Calculated properties

HSE06+D3(BJ) predicts that ordered NbS0.5Se0.5Te (space group P3m1) (P3m1 order with 27% unlike pairs) (remark: doubtful: it includes the strain energy of another functional's geometry) has a ΔE relative to the P3m1 ordered structure (8% unlike pairs) of 4.306 meV per atom.